AM05 run on pyrophanite (manganese(II) titanate) (R-3), ε_biax = -4.5% in the (0001) plane finished: max. atomic spin moment ms = 4.105 μ_B [measured: unstrained MnTiO3 (R-3): ordered moment 4.6 μB (for Mn, neutron diffraction)]
DFT-PBE run on epsilon-FeSi-type nickel monosilicide, ε_biax = +1.6% in the (001) plane finished: theoretical density = 6.201 g/cm3, mean nearest-neighbor separation = 2.370 Å, minimum distance from Ni to its nearest neighbors = 2.370 Å, maximum first-shell bond length around nickel = 2.475 Å, strain perpendicular to the (001) plane = -2.383 % [measured: unstrained NiSi (B31 (MnP type), Pnma): density 5.86 g/cm³]
DFT-PBE run on L10 NiCu, ε_biax = +4.5% in the (100) plane finished: lowest optical phonon frequency at Γ (imaginary shown as negative) = 158.0 cm^-1
PET-OMat-S (machine-learned potential) run on RuMo3Si8 (Cmmm) finished: lowest optical phonon frequency at Γ (imaginary shown as negative) = 51.26 cm^-1